Computed values

According to HSE, Fe2CaS4 (I4/m) has a computed band gap of 2.6 eV. According to HSE, Ta4ZrNbW2Co4 (Amm2) (+0.75% biaxial strain in the (001) plane) has a computed band gap of 0.0 eV.